DFT results

r2SCAN meta-GGA predicts that cubic tantalum monoarsenide (TaAs) in Fm3̄m has a DOS within ~0.2 eV of EF of 0.786 states/eV per atom, an average vF of 6.339 10⁵ m/s, a GH of 57.08 GPa, a Young's modulus (Voigt–Reuss–Hill average) of 153.6 GPa, a ΔE relative to I41md of 593.6 meV atom⁻¹ and a Poisson's ratio (Voigt–Reuss–Hill average) of 0.346.
DFT (PBEsol) predicts that rhombohedral AuAlO₂ in R3̄m (1.5 GPa) (remark: doubtful) has a DOS within ~0.2 eV of EF of 0.057 states/eV per atom.